Cl-adsorbed Cu(111) (θ = 13.7 Cl/nm², initially adsorbate-free surface) (0.66 nm² cell) was studied in r²SCAN+rVV10 (remark: a rebuilt layer, which a real surface needn't reach; from a provisional projection), where its initial-state average ICOHP of the back bonds to Cu left unbroken, for surface Cu that gains 1 added Cl neighbours equals -0.84 eV and its mean ICOHP per intact Cu–Cu back bond in the modified surface, surface Cu carrying 1 added Cl equals -0.83 eV.